First-principles data

Task: estimate the PBEsol result for the band of the antisymmetric Mo-O stretch of O bonded to two Al and Mo (mixed with the bend of OH bonded to two Al; skeletal bend at Al bonded to six O; one mode per cell) at the reacting site after the step O-H* + O-MoF5* → (O)2MoF4* + HF (earlier: MoF6 binds at O-H and loses F as HF) on hydroxylated (0001) surface of α-Al2O3 at a bridging OH coverage of 15.3 nm⁻² (lateral cell size 1.4 nm²) (remark: such values missed their lab check in r2SCAN+rVV10; the product may have lower forms; less sure, as it couples to atoms that were held).
Answer: harmonic wavenumber 722 cm⁻¹

Q: What does PBEsol give for the band of the Hf-O stretch of OH bonded to Hf (the 3rd highest in wavenumber of 3 such; 2 modes per cell) at the reacting site before the step Hf-O-H* + ZrCl4 → Hf-O-ZrCl3* + HCl (earlier: HfCl4 binds at O-H and loses Cl as HCl, then H2O replaces the grafted group's Cl with OH, releasing HCl (three times)) on OH-terminated α-cristobalite SiO2(101) with 4.9 single Si-OH groups per nm² (lateral cell size 1.6 nm²) (remark: such values missed their lab check in r2SCAN+rVV10)?
A: The harmonic vibrational frequency (intensity-weighted average) is 532 cm⁻¹.

Task: estimate the RPBE at r2SCAN's lattice result for C_{N}–C_{N} in sinoite (disilicon dinitride oxide) (charge +2, C1 symmetry, local vibrational mode: the highest of 2, shared by the defect's C and C) (remark: its lab check passed, but had no case like this; the structure may be metastable in r2SCAN; may lie within the host's longitudinal optical band).
Answer: harmonic wavenumber 1261 cm⁻¹

Task: estimate the r2SCAN result for O_{i}–Se_{Si} in diamond cubic silicon (charge +1, Cs symmetry, local vibrational mode: the 2nd highest of 2, mostly of atoms other than the defect's O).
Answer: harmonic wavenumber 637 cm⁻¹, ω_harm (64-site cell, 1 k-point) 646 cm⁻¹ and harmonic LVM frequency with the defect's ¹⁶O replaced by ¹⁸O 634 cm⁻¹